DFT results

compound	case	method	remark	result
4H-SiC	carbon-on-silicon antisite next to a carbon-on-silicon antisite (C_Si–C_Si), 4H polytype, charge +1, C1 symmetry, local vibrational mode: the 3rd highest of 5, mostly of atoms other than the defect's C and C, in a phonon gap	HSE06 at r2SCAN's lattice	its lab check passed, but had no case like this	harmonic frequency 720 cm^-1
non-crystalline In–Ga–Zn oxide with [In]:[Ga]:[Zn] = 1:2:1	O atom (bonded to 1 In and 2 Ga; 2.74 Å from the defect) at an O vacancy with one H 2.3 Å away (charge -1; as H on metal; the missing O was bonded to 1 In, 2 Ga and 1 Zn; the metals nearest to the vacant site are Ga at 1.6 Å, In at 1.7 Å, Ga at 2.5 Å, Zn at 2.6 Å and In at 3.7 Å)	HSE06 on r2SCAN geometries	such values missed their lab check; a learned potential made the glass; metals trap two of the electrons, and in HSE06 such forms are almost never as stable as charge +1	oxygen-17 quadrupolar coupling C_Q 5.19 MHz